Cs2WOBr3Cl2 in Fmm2 by PET-MAD-S 1.6 (machine-learned potential) => K_0 10 GPa
LiCuAlGaSe4 in I-4 by PBEsol+D3 => K_0 59 GPa
Nb6Mo5Co in Immm by PET-OMat-S (machine-learned potential) => K_0 205 GPa
Co3PtPd2 in C2/m by GGA-PBEsol => K_0 229 GPa
Co2Al3 in I4/mmm by GGA-PBEsol => K_0 161 GPa
La4NiPd3Zn2 in Cm by MACE-MPA-0 (machine-learned potential) => K_0 64 GPa
SrFe2O6 in P-31m by SevenNet-l3i5 (machine-learned potential) (remark: not the ground state) => K_0 82 GPa
Cu2CdSnSeTe3 in Cm by MACE-MPA-0 (machine-learned potential) => K_0 43 GPa
Mo3WRu10Cu2 in Imm2 by GGA-PBEsol => K_0 311 GPa
Ta4NbW in P4/mmm by GGA-PBEsol => K_0 221 GPa
Zn2Si2PAs3 in C2 by GGA-PBEsol => K_0 80 GPa
La2Co2GeSi in P4mm by GGA-PBEsol => K_0 62 GPa
Sc3Ru2Ir in P4/mmm by GGA-PBEsol => K_0 169 GPa
PtAu in P4/mmm by MACE-MPA-0 (machine-learned potential) => K_0 175 GPa
IrAg2Zn8 in Immm by PET-MAD-S 1.6 (machine-learned potential) => K_0 106 GPa
Ti7Ni3 in P63mc by EAM (force field) => K_0 110 GPa
SnGe2SiO8 in P2/m by rigid-ion Morse (force field) => K_0 271 GPa
In2SeS in P63mc by rVV10 => K_0 30 GPa
Ru3Pd3Al4Ga2 in C2/m by PET-OMAD-S (machine-learned potential) => K_0 178 GPa
Ag3Cu2Al3 in P3m1 by GGA-PBEsol => K_0 114 GPa
Mg2ZnHgSi4As8 in Pm by SevenNet-0 (machine-learned potential) => K_0 48 GPa
Sc3GeN in P4/mbm by PET-MAD-S 1.6 (machine-learned potential) => K_0 114 GPa
Ag2GeTe3 in Imm2 by GGA-PBEsol => K_0 49 GPa
Sn5Ge3Si4 in P3m1 by GFN1-xTB (tight binding) => K_0 62 GPa